| Crystal | Symmetry | System | Functional | Remark | Result |
|---|---|---|---|---|---|
| InMnGaF6 | P312 | +3% biaxial strain in the (0001) plane, other dimensions held | mTASK | - | calculated energy gap 5.58 eV |
| BaCu2HfTe4 | I222 | - | SCAN | doubtful: it includes the strain energy of another functional's geometry | formation energy from the elements -0.71 eV per atom |